monoclinic HfZrO4 (Pc) (at 12 GPa) was studied in rVV10, where its calculated bandgap energy equals 4.36 eV. Within GW (G₀W₀@PBE), cubic perovskite RbPbI3 is found to have a calculated lowest direct bandgap of 2.024 eV. cubic Ni2AuBi (Fm-3m) was studied in MACE-MPA-0 (machine-learned potential), where its polycrystalline shear modulus in the Voigt-Reuss-Hill approximation equals 16.67 GPa, its modulus of elasticity (Hill average) equals 47.57 GPa, its stiffness matrix element C11 equals 121.2 GPa, its stiffness matrix element C12 equals 102.1 GPa, its stiffness matrix element C44 equals 24.21 GPa and its Poisson's ratio (Voigt–Reuss–Hill average) equals 0.427. rhombohedral Bi2Te3 (R-3m) (-1.5% biaxial strain in the (0001) plane) was studied in PBE+D3(BJ), where its electron effective mass m* equals 0.09 m_e. When unstrained Bi2Te3 (tetradymite, R-3m) is measured, the electron mass is 0.58 m_e (density-of-states).